formula & symmetry & method & result \\
\hline
AgTaS$_2$ & P6$_3$/mmc, #194 & r²SCAN+rVV10 & average volume per atom 19 Å³/atom \\
Ba$_{11}$AlAs$_9$ & Iba2, #45 & r²SCAN+rVV10 & bulk elastic modulus 33 GPa \\
lithium metavanadate (LiVO$_3$) & R3c, #161 & r²SCAN & high-frequency dielectric constant 5.44; lowest Γ-point optical vibrational wavenumber 184 cm^-1; highest zone-centre vibrational frequency including the LO shift 930 cm^-1; average frequency ω$_{avg}$ of the polar lattice vibrations 281 cm^-1 \\
LaTe2S & Cmcm & PBEsol, from the Fermi surface & average plasma frequency 6.47 eV \\